First-principles data

AuIn4 (space group No. 139), neutral Au vacancy, 25-atom cell, In-rich; r2SCAN; formation energy: -0.37 eV